According to r2SCAN+rVV10 with HSE06 band edges, Pnma Pt2Ge3(100) on F-43m TbNiSb(110) (remark: this method failed a lab check: a barrier's change between two metals on one substrate; 4f levels left out) has a Φ<sub>Bn</sub> of 0.240 eV and a Φ<sub>Bp</sub> of 0.207 eV.
According to r2SCAN+rVV10 with HSE06 band edges, P4/mmm CoPt(001) on P-3m1 HfS2(0001) (remark: this method failed a lab check: a barrier's change between two metals on one substrate) has a Φ<sub>Bn</sub> of 0.228 eV and a Φ<sub>Bp</sub> of 1.62 eV.
At the r2SCAN+rVV10 with HSE06 band edges level, rhombohedral Ca<sub>2</sub>PI (0001) contacted by cubic Ir (111), coincidence cell 2 (remark: this method failed a lab check: a barrier's change between two metals on one substrate) shows a Φ<sub>Bn</sub> of 1.40 eV and a Φ<sub>Bp</sub> of 0.927 eV.
According to r2SCAN+rVV10 with HSE06 band edges, tetragonal Ga<sub>2</sub>AsP (001) [zincblende (100)] contacted by fcc Cu (100), coincidence cell 4 (remark: this method failed a lab check: a barrier's change between two metals on one substrate) has a Φ<sub>Bn</sub> of 1.13 eV and a Φ<sub>Bp</sub> of 0.627 eV.
According to r2SCAN+rVV10 with HSE06 band edges, P63/mmc Ti3Al(10-10) on Fm-3m HoN(100) (remark: this method failed a lab check: a barrier's change between two metals on one substrate; 4f levels left out) has a Φ<sub>Bn</sub> of -0.293 eV and a Φ<sub>Bp</sub> of 1.12 eV.
At the r2SCAN+rVV10 with HSE06 band edges level, Fm-3m Ag(100) on C2/m In2Si2O7(010), fit 3 (remark: this method failed a lab check: a barrier's change between two metals on one substrate) shows a Φ<sub>Bn</sub> of 1.71 eV and a Φ<sub>Bp</sub> of 3.07 eV.
At the r2SCAN with HSE06 band edges level, Zr on CdTe(110) (remark: this method failed a lab check: a barrier's change between two contacts on one III–V crystal; this method failed a lab check: a barrier's change between two nitrides or other such compounds on Si or Ge) shows a Φ<sub>Bn</sub> of -0.0396 eV and a Φ<sub>Bp</sub> of 1.28 eV.
According to r2SCAN+rVV10 with HSE06 band edges, Fm-3m Au(110) on Pmn21 AgCu2PS4(010) (remark: this method failed a lab check: a barrier's change between two metals on one substrate) has a Φ<sub>Bn</sub> of 1.54 eV and a Φ<sub>Bp</sub> of 0.956 eV.